PBEsol run on KNbF6 (P42/mcm), Sn substituting for Nb, 1 in 4 (remark: doubtful: it includes the strain energy of another functional's geometry) finished: substitution energy = 7.75 eV
PBE run on CdZnO2 (R3m), P substituting for O (next to 3 Cd and 1 Zn), 1 in 14 finished: substitution energy = 4.17 eV
r2SCAN run on orthorhombic ReTa (Cmmm), Hf on the Ta site, 1-in-16 replacement finished: substitution energy = 0.15 eV
rev-vdW-DF2 run on trigonal MoWS2Te2 (P3m1), Ta on the W site, 1-in-4 replacement finished: substitution energy = -0.96 eV
PBE+D3(BJ) run on willemite-II Si3N4, Al on the Si site, 1-in-12 replacement (remark: doubtful: it includes the strain energy of another functional's geometry) finished: substitution energy = 0.99 eV
PBE run on rhombohedral Zn2MgO3 (R3), In on the Zn site (site 2 of 2), 1-in-8 replacement (remark: doubtful: it includes the strain energy of another functional's geometry) finished: substitution energy = 1.19 eV
PBE run on sulvanite Cu3VS4 (P-43m), Ti substituting for V, 1 in 4 finished: substitution energy = -0.35 eV
revTPSS run on monoclinic SnSi5C6 (Cm), B on the Si site (site 3 of 5), 1-in-10 replacement (remark: doubtful: it includes the strain energy of another functional's geometry) finished: substitution energy = 2.16 eV
LDA run on trigonal MoSTe (P-3m1), N on the S site, ε_biaxial = -0.8%, strain plane (0001) in the ordered-cell basis, doping level 1/8 (remark: doubtful: it includes the strain energy of another functional's geometry) finished: substitution energy = 1.40 eV
vdW-DF-C09 run on Ba2ZrPbO6 (Fm-3m), Sr substituting for Ba, 1 in 8 (remark: doubtful: it includes the strain energy of another functional's geometry) finished: substitution energy = 0.48 eV
r²SCAN+D4 run on β-InSe (P63/mmc), P substituting for Se, 1 in 16 (remark: doubtful: it includes the strain energy of another functional's geometry) finished: substitution energy = 1.85 eV
PBE run on tetragonal CuRbTe (P4/nmm), Co on the Cu site, +1% (001) epitaxial strain, dopant fraction 1/8 finished: substitution energy = 1.26 eV
PBE run on tetragonal Cu2Sb (P4/nmm), Bi on the Sb site, 1-in-8 replacement finished: substitution energy = 0.34 eV
PBE+D3(BJ) run on rhombohedral SnPbLa2O6 (R-3), In on the Pb site, 1-in-4 replacement (remark: doubtful: it includes the strain energy of another functional's geometry) finished: substitution energy = 0.64 eV
PBE+D3(BJ) run on trigonal ordered SnS1.5Se0.5 (P3m1), As on the Se site, 1-in-4 replacement finished: substitution energy = 1.55 eV
r2SCAN run on Si3C (Imm2), P substituting for Si (site 3 of 3), 1 in 24 finished: substitution energy = 1.02 eV
PBEsol run on tetragonal ordered HgS0.25Te0.75 (I-42m), P on the S site, 1-in-4 replacement finished: substitution energy = 0.83 eV
SevenNet-l3i5+D3(BJ) (machine-learned potential) run on zinc-blende GaSb, In on the Ga site, 1-in-16 replacement finished: substitution energy = 0.16 eV
PBE run on NiAl (P4/mmm), Cu substituting for Ni, under -1% of biaxial strain in the (001) plane, 1 in 16 finished: substitution energy = 0.81 eV
LDA run on trigonal Al2ZnSiO6 (P-3m1), Nb on the Si site, 1-in-4 replacement (remark: doubtful: it includes the strain energy of another functional's geometry) finished: substitution energy = 0.34 eV
PBEsol run on SrMn2As2 (P-3m1), Ge substituting for As, 1 in 12 (remark: not the ground state) finished: substitution energy = 0.98 eV
r²SCAN+D3(BJ)-ATM run on tetragonal ThO2 (I4/mmm), Cl on the O site, -2% (001) epitaxial strain, dopant fraction 1/16 finished: substitution energy = 7.54 eV
PBEsol run on tetragonal CuLaOSe (P4/nmm), Ti on the La site, 1-in-8 replacement finished: substitution energy = 2.70 eV
PET-OMat-S (machine-learned potential) run on rhombohedral ZnGaScO4 (R3m), Pb on the Sc site, 1-in-4 replacement finished: substitution energy = 7.21 eV
r²SCAN+rVV10 run on monoclinic Al4N3P (Pm), Si on the N site (site 1 of 3), ε_biaxial = +1.5%, strain plane (001) in the ordered-cell basis, doping level 1/12 (remark: doubtful: it includes the strain energy of another functional's geometry) finished: substitution energy = 5.54 eV
PET-MAD-S 1.6 (machine-learned potential) run on orthorhombic IrRuO4 (Cmmm), Nb on the Ir site, 1-in-4 replacement finished: substitution energy = -5.41 eV
r²SCAN+D3(BJ) run on In6TeSe3S2, P on the S site in a sheet, 1-in-6 replacement (remark: doubtful: it includes the strain energy of another functional's geometry) finished: substitution energy = 2.12 eV
MACE-MPA-0 (machine-learned potential) run on trigonal Hf2S2SeTe (P3m1), Y on the Hf site (6-fold site), 1-in-8 replacement (remark: doubtful: it includes the strain energy of another functional's geometry) finished: substitution energy = -0.26 eV
PBE run on Zn5Se2Te3 (Cm), Ga substituting for Zn (site 1 of 5), 1 in 15 finished: substitution energy = 0.98 eV
PBEsol run on tetragonal Zr2As3Se (P4mm), S on the Se site, 1-in-4 replacement finished: substitution energy = -0.22 eV
r2SCAN run on C15 ZrV2 (Fd-3m), Hf substituting for Zr, 1 in 8 finished: substitution energy = -0.08 eV
SevenNet-l3i5 (machine-learned potential) run on aurostibite (AuSb2), Pb on the Sb site, 1-in-16 replacement finished: substitution energy = -0.06 eV